{"compound": "pristine GaAs(001) c(4×4)β", "system": "reaction H2(g) → H* + H* (dissociative adsorption) at the two atoms of one dimer (bare As and bare As), dimer at the centre of its block, simulation cell of 1.28 nm²", "method": "r2SCAN+rVV10", "distance between H and As at the transition state, the shorter of two bonds the reaction forms [Å]": 1.63, "distance between H and As at the transition state, the longer of two bonds the reaction forms [Å]": 1.77, "TS bond length of the H–H bond that is cleaved [Å]": 1.36, "ν_i(TS), lower bound [cm⁻¹]": 1221}